When SrCa2O3 (space group Immm) is calculated with HSE06 hybrid DFT, the smallest HSE06 direct gap between the first and second conduction bands near the band edge (up to 5 eV) is 1.00 eV.
When RaGeS3 (space group P21/c) is calculated with HSE06 hybrid DFT, the smallest HSE06 direct gap between the first and second conduction bands near the band edge (up to 5 eV) is 0.10 eV.